DFT results

formula & space group & theory & formation energy [eV per atom] \\
\hline
Ba2HgF8 & Immm & r2SCAN meta-GGA & -2.77 \\
Ti3Nd3O8Se2 & P21/m & r2SCAN+U & -3.26 \\
Ta-Pd-Au compound Ta3PdAu & I4mm & r2SCAN meta-GGA & -0.25 \\
Ca10Bi3Sb3 & P-62m & r2SCAN+rVV10 & -1.11 \\